First-principles data

amorphous In-Ga-Zn oxide (In:Ga:Zn = 1:1:4), Ga atom (with a share of the trapped electrons; neighbours O at 1.88, 1.90 and 1.92 Å; nearest metal In at 2.58 Å; 1.55 Å from the defect) at an O vacancy holding one H (charge -1; as H on metal; the missing O was bonded to 1 In and 3 Zn; nearest metals Ga at 1.5 Å, In at 1.8 Å, Zn at 2.5 Å, Zn at 2.6 Å and Zn at 3.3 Å)
functional: r2SCAN ΔSCF
remark: not checked against measurements; a learned potential made the glass; metals trap two of the electrons, and in HSE06 such forms are almost never as stable as charge +1; without the cell's charged background, about 0.2 eV higher per unit of positive charge
Ga 2p core-level shift (CLS) from the mean Ga binding energy in the pristine film: -0.28 eV

GaAs, arsenic–gallium divacancy, charge -2, atom: Ga with 4 As at 2.41 to 2.48 Å, 3.9 Å from the defect
functional: HSE06 ΔSCF on r2SCAN geometries
remark: such values missed their lab check, which had only other elements; one k-point can split like atoms by about 0.3 eV
Ga 2p core-level shift (CLS) referenced to the ideal bulk crystal: -0.72 eV

Si$_{3}$N$_{4}$ on polar-face GaN, Ga atom (bonded to 3 N at 1.87 to 1.89 Å; 2.7 Å from the defect's centre; 1.1 Å into the GaN from the interface at the Ga face (0001) of GaN) at an N vacancy (charge +1; 1.5 Å into the amorphous Si3N4 from the interface at the Ga face (0001) of GaN) in a stack
functional: HSE06 ΔSCF
remark: atoms' shifts narrowly missed their lab check; one small model of the interface; a bond of the stack has broken
Ga 2p XPS chemical shift relative to the average binding energy inside defect-free GaN: 1.30 eV

a-In-Ga-O (cation ratio In:Ga = 2:1), Ga atom (with a share of the trapped electrons; neighbours O at 1.84, 1.90 and 1.96 Å; nearest metal In at 2.68 Å; 4.01 Å from the defect) at interstitial H (charge -1; as a hydroxyl; nearest metals In at 2.5 Å, Ga at 2.5 Å, In at 2.6 Å, In at 2.6 Å and In at 2.9 Å)
functional: HSE06 ΔSCF on r2SCAN geometries
remark: not checked against measurements; a learned potential made the glass; it may ionize in a larger cell; metals trap two of the electrons, and in HSE06 such forms are almost never as stable as charge +1; includes a lasting rearrangement of the glass; without the cell's charged background, about 0.2 eV higher per unit of positive charge
Ga 2p core-level shift (CLS) from the mean Ga binding energy in the pristine film: -0.59 eV

amorphous indium gallium zinc oxide with an atomic ratio of In:Ga:Zn = 2:3:1, Ga atom (neighbours O at 1.96, 1.97, 2.00 and 2.04 Å; H at 1.63 and 1.78 Å; nearest metal Ga at 2.93 Å; 1.63 Å from the defect) at an O vacancy holding two H (charge 0; as two H on metals; the missing O was bonded to 1 In and 2 Ga; nearest metals Ga at 1.8 Å, In at 2.1 Å, Ga at 2.5 Å, Zn at 3.3 Å and Ga at 3.4 Å)
functional: r2SCAN ΔSCF
remark: not checked against measurements; a learned potential made the glass
Ga 2p core-level shift (CLS) from the mean Ga binding energy in the pristine film: -0.57 eV

amorphous Ga-Zn oxide (Ga:Zn = 1:1), Ga atom (with a share of the trapped electrons; neighbours O at 1.88, 1.88 and 1.92 Å; nearest metal Ga at 2.48 Å; 4.72 Å from the defect) at an O vacancy holding one H (charge -1; as H on metal; the missing O was bonded to 2 Ga and 1 Zn; nearest metals Ga at 1.9 Å, Zn at 1.9 Å, Ga at 2.4 Å, Zn at 3.2 Å and Ga at 3.3 Å)
functional: LAK ΔSCF on r2SCAN geometries
remark: not checked against measurements; a learned potential made the glass; metals trap two of the electrons, and in HSE06 such forms are almost never as stable as charge +1; without the cell's charged background, about 0.2 eV higher per unit of positive charge
Ga 2p core-level shift (CLS) from the mean Ga binding energy in the pristine film: -0.79 eV

Al$_{2}$O$_{3}$ on GaAs(001) (Ga-term.), Ga atom (bonded to 4 As at 2.45 to 2.47 Å; 9.0 Å into the GaAs from the interface) in a stack
functional: PBEsol ΔSCF on HSE06 geometries
remark: atoms' shifts narrowly missed their lab check; one small model of the interface
Ga 2p binding energy shift relative to the average inside the GaAs layer: 0.01 eV
initial-state component of the gallium 2p chemical shift from the mean peak position inside the GaAs: 0.01 eV
screening contribution to the Ga 2p binding energy shift relative to the average in the GaAs interior: 0.00 eV

amorphous indium gallium zinc oxide with an atomic ratio of In:Ga:Zn = 1:2:1, Ga atom (neighbours O at 1.81, 1.81 and 1.91 Å; H at 1.60 Å; nearest metal Zn at 2.72 Å; 1.6 Å from the defect) at an O vacancy holding two H (charge 0; as two H on metals; the missing O was bonded to 1 In, 2 Ga and 1 Zn; nearest metals Ga at 1.8 Å, Ga at 2.1 Å, In at 2.1 Å, Zn at 2.6 Å and Zn at 3.6 Å)
functional: HSE06 ΔSCF on r2SCAN geometries
remark: not checked against measurements; a learned potential made the glass
Ga 2p core-level shift (CLS) from the mean Ga binding energy in the pristine film: -0.06 eV